DFT results

We ran rev-vdW-DF2 on Ir(211) with adsorbed NH$_{3}$ and found that its closest N(ads)–Ir(surf) contact is 2.14 angstrom and its longest intra-adsorbate N-H bond length is 1.03 angstrom.